Simulation summary

Calculations on tetragonal AgLi2PSe4 (space group I-42m) with DFT-PBEsol yield an E_f of -0.52 eV per atom. With PET-OMat-S (machine-learned potential), we obtain for HfZrAl2N4 (space group R3m) a volume per atom of 10.3 Å³/atom.